Simulation summary

W substituting for Ir at the Σ5 (310)[001] symmetric tilt grain boundary in CsCl-type IrAl, one solute atom per 0.85 nm² by r2SCAN (remark: not checked against measurements) => free-surface segregation energy from a substitutional site in bulk IrAl (negative if bound) (solute at its most stable site on either fracture surface) 0.18 eV